* W5Si3 in I4/mcm, Si on W's site, site of multiplicity 4 and symmetry -42m: RPBE + dilute-defect thermodynamics (remark: not checked against measurements) Arrhenius formation energy at 300 °C at exact stoichiometry 1.56 eV, apparent defect formation energy at 300 °C, 0.2 at.% excess Si 0.61 eV, apparent defect formation energy at 300 °C, 0.2 at.% excess W 1.92 eV
* PdSi in Pnma, interstitial Pd, in an open site, not as a dumbbell, lowest such form found: r2SCAN + dilute-defect thermodynamics (remark: not checked against measurements) Arrhenius formation energy at 300 °C at exact stoichiometry 2.09 eV, apparent defect formation energy at 300 °C, 0.2 at.% excess Pd 1.28 eV, apparent defect formation energy at 300 °C, 0.2 at.% excess Si 2.83 eV
* Al3 Ti1 in I4/mmm, No. 139, titanium antisite on the aluminum site paired with aluminum interstitial, lowest-energy configuration found, D0_22 structure: r2SCAN + dilute-defect thermodynamics (remark: not checked against measurements; uses lower magnetic states in which it wasn't relaxed) Arrhenius formation energy at 300 °C at exact stoichiometry 4.16 eV, apparent defect formation energy at 300 °C, 0.2 at.% excess Al 5.16 eV, apparent defect formation energy at 300 °C, 0.2 at.% excess Ti 3.15 eV
* Al3 Hf1 in I4/mmm, No. 139, vacant Al site, D0_22 structure, Wyckoff multiplicity 4, site symmetry -4m2: r2SCAN + dilute-defect thermodynamics (remark: this method missed its lab check on diffusion in compounds) Arrhenius formation energy at 300 °C at exact stoichiometry 2.63 eV, apparent defect formation energy at 300 °C, 0.2 at.% excess Al 3.21 eV, apparent defect formation energy at 300 °C, 0.2 at.% excess Hf 2.39 eV
* Hf1 Si2 in Cmcm, No. 63, Hf on the Si site, Wyckoff multiplicity 4, site symmetry m2m, lowest such form found: PBEsol + dilute-defect thermodynamics (remark: not checked against measurements) Arrhenius formation energy at 300 °C at exact stoichiometry 3.30 eV, apparent defect formation energy at 300 °C, 0.2 at.% excess Hf 0.82 eV, apparent defect formation energy at 300 °C, 0.2 at.% excess Si 4.54 eV
* Ni5Al3 in Cmmm, Ni on Al's site, site of multiplicity 4 and symmetry m2m, with the a axis shorter than b: r2SCAN + dilute-defect thermodynamics (remark: not checked against measurements) Arrhenius formation energy at 300 °C at exact stoichiometry 1.00 eV, apparent defect formation energy at 300 °C, 0.2 at.% excess Al 1.44 eV, apparent defect formation energy at 300 °C, 0.2 at.% excess Ni 0.57 eV
* Zr4Al3 in P6/mmm, interstitial Zr, in an open site, not as a dumbbell, lowest such form found: RPBE + dilute-defect thermodynamics (remark: not checked against measurements) Arrhenius formation energy at 300 °C at exact stoichiometry 4.90 eV, apparent defect formation energy at 300 °C, 0.2 at.% excess Al 5.51 eV, apparent defect formation energy at 300 °C, 0.2 at.% excess Zr 4.29 eV
* Al5 W1 in P6_322, No. 182, native Al interstitial, Al-Al dumbbell interstitial at an Al site, most stable configuration found: RPBE + dilute-defect thermodynamics (remark: not checked against measurements) Arrhenius formation energy at 300 °C at exact stoichiometry 4.32 eV, apparent defect formation energy at 300 °C, 0.2 at.% excess Al 4.11 eV, apparent defect formation energy at 300 °C, 0.2 at.% excess W 4.60 eV
* Pd2 Si1 in P-62m, No. 189, Si on the Pd site, Wyckoff multiplicity 3, site symmetry m2m, lowest such form found: r2SCAN + dilute-defect thermodynamics (remark: not checked against measurements; the crystal distorts easily, so it may depend on the cell) Arrhenius formation energy at 300 °C at exact stoichiometry 2.02 eV, apparent defect formation energy at 300 °C, 0.2 at.% excess Pd 3.58 eV, apparent defect formation energy at 300 °C, 0.2 at.% excess Si 1.09 eV
* Si2 Ti1 in Cmcm, No. 63, native Si interstitial, non-split, open-site interstitial, lowest E_f of those found: r2SCAN + dilute-defect thermodynamics (remark: not checked against measurements) Arrhenius formation energy at 300 °C at exact stoichiometry 4.26 eV, apparent defect formation energy at 300 °C, 0.2 at.% excess Si 3.81 eV, apparent defect formation energy at 300 °C, 0.2 at.% excess Ti 5.09 eV
* Co1 Si2 in Fm-3m, No. 225, vacant Co site: RPBE + dilute-defect thermodynamics (remark: the same calculation in r2SCAN missed its lab check on diffusion in compounds) Arrhenius formation energy at 300 °C at exact stoichiometry 0.75 eV, apparent defect formation energy at 300 °C, 0.2 at.% excess Co 1.37 eV, apparent defect formation energy at 300 °C, 0.2 at.% excess Si 0.39 eV
* Al8 Mo3 in C2/m, No. 12, Mo on the Al site, Wyckoff multiplicity 4, site symmetry m, lowest such form found, β = 101°: RPBE + dilute-defect thermodynamics (remark: not checked against measurements) Arrhenius formation energy at 300 °C at exact stoichiometry 1.58 eV, apparent defect formation energy at 300 °C, 0.2 at.% excess Al 3.46 eV, apparent defect formation energy at 300 °C, 0.2 at.% excess Mo -0.01 eV
* Ni3Si in Pm-3m, Ni vacancy: r2SCAN + dilute-defect thermodynamics (remark: this method missed its lab check on diffusion in compounds; uses lower magnetic states in which it wasn't relaxed) Arrhenius formation energy at 300 °C at exact stoichiometry 1.47 eV, apparent defect formation energy at 300 °C, 0.2 at.% excess Ni 1.72 eV, apparent defect formation energy at 300 °C, 0.2 at.% excess Si 1.22 eV
* Al1 Os1 in Pm-3m, No. 221, native Os interstitial, non-split, open-site interstitial, lowest E_f of those found: PBEsol + dilute-defect thermodynamics (remark: not checked against measurements; uses lower magnetic states in which it wasn't relaxed) Arrhenius formation energy at 300 °C at exact stoichiometry 6.29 eV, apparent defect formation energy at 300 °C, 0.2 at.% excess Al 6.84 eV, apparent defect formation energy at 300 °C, 0.2 at.% excess Os 5.73 eV
* Os1 Si1 in Pm-3m, No. 221, native Si interstitial, non-split, open-site interstitial, lowest E_f of those found: PBEsol + dilute-defect thermodynamics (remark: not checked against measurements; uses lower magnetic states in which it wasn't relaxed) Arrhenius formation energy at 300 °C at exact stoichiometry 6.74 eV, apparent defect formation energy at 300 °C, 0.2 at.% excess Os 7.93 eV, apparent defect formation energy at 300 °C, 0.2 at.% excess Si 5.55 eV
* Ni2 Si1 in Pnma, No. 62, native Ni interstitial, near-⟨010⟩ Ni-Ni split interstitial on the Ni site: RPBE + dilute-defect thermodynamics (remark: not checked against measurements) Arrhenius formation energy at 300 °C at exact stoichiometry 3.02 eV, apparent defect formation energy at 300 °C, 0.2 at.% excess Ni 2.75 eV, apparent defect formation energy at 300 °C, 0.2 at.% excess Si 3.82 eV